Computed values

Task: estimate the r2SCAN+D3(BJ) result for Hf2SiGeO8 (C222).
Answer: mean electron mass 0.60 m_e